{"formula": "CoCu", "sg": "P-6m2", "case": "(11-20) surface, 3.7 Å film", "xc": "GGA-PBEsol", "DOS within ~0.2 eV of EF [states/eV per atom]": 1.081, "spin polarization P close to the Fermi level [%]": -70.41, "largest atomic spin magnetic moment [μB]": 1.933}
{"formula": "ordered Cd0.5Mg0.5O", "sg": "R-3m", "xc": "GGA-PBE", "volume [A^3/atom]": 11.6}
{"formula": "InAl2Sb3", "sg": "Imm2", "xc": "HSE06@PBE", "computed electronic band gap [eV]": 1.44}
{"formula": "Zn2TiO4", "sg": "P4322", "case": "neutral Zn vacancy (6-fold site), 28-atom cell, from the pure elements", "xc": "DFT-LDA", "remark": "doubtful: it includes the strain energy of another functional's geometry", "ΔEf [eV]": 5.48}
{"formula": "Ti2SnGeO8", "sg": "Immm", "case": "(001) surface, 9.8 Å film", "xc": "SevenNet-l3i5+D3(BJ) (machine-learned potential)", "specific surface energy [J/m^2]": 0.93}
{"formula": "orthorhombic SnSe", "sg": "Pnma", "case": "ultrathin sheet, 4 layers", "xc": "HSE06@PBE", "computed minimum direct band gap [eV]": 1.274, "observed": "bulk SnSe (Pnma): smallest direct gap = 1.3 eV"}
{"formula": "Sc3CoC4", "sg": "Immm", "case": "(100) surface, 3.4 Å film", "xc": "PW91", "remark": "doubtful: it includes the strain energy of another functional's geometry", "specific surface energy [J/m^2]": 2.09}
{"formula": "LaBi2FeO6", "sg": "R3", "case": "substitutional Cd impurity at the Bi site (6-fold site), 1 in 6", "xc": "B3LYP", "remark": "doubtful: the run may have ended in a false, metastable or unconverged electronic or spin state", "computed largest gap near EF [eV]": 2.929, "computed HOMO-LUMO gap [eV]": 2.929, "net μ_spin per cell [μB]": 8, "largest atomic spin magnetic moment [μB]": 3.933}